When a Cr-for-Zn substitution in rhombohedral ZnInGaO$_{4}$ (R3m) is calculated with r2SCAN with HSE06 band edges, the emission FWHM at 300 K for electron capture in charge state +3 is 0.65 eV.

We ran r2SCAN with HSE06 band edges on interstitial Nb in SnNb2O6 (C2/c) and found that its PL band width W(300 K) for hole capture by the +3 state is 0.59 eV.

We ran r2SCAN with HSE06 band edges on a vanadium-for-Al substitution in hexagonal BaAl(BO$_{3}$)F$_{2}$ (P$\bar{6}$2c) and found that its emission FWHM at 300 K for electron capture in charge state +1 is 0.85 eV.

We ran r2SCAN with HSE06 band edges on a C-for-O substitution in monoclinic Bi$_{2}$O$_{2}$(SO$_{4}$) (C2/c) (crystallographic site 8f, atomic coordinates (0.09, 0.36, 0.78)) (remark: further charges may be stable) and found that its emission FWHM at 300 K for electron capture in charge state -1 is 0.65 eV.

When a N-for-O substitution in monoclinic Li$_{5}$ReO$_{6}$ (C2/m) (Wyckoff 4i, at 0.27 0 0.73 in direct coordinates) is calculated with r2SCAN with HSE06 band edges, the emission FWHM at 300 K for electron capture in charge state 0 is 0.68 eV.